Formula	Space group	Theory	Calculated E_g (HISS) [eV]	Calculated E_g^dir − E_g (HISS) [eV]
ZnBeS₂	Pmc2₁, #26	HISS	4.89	0.19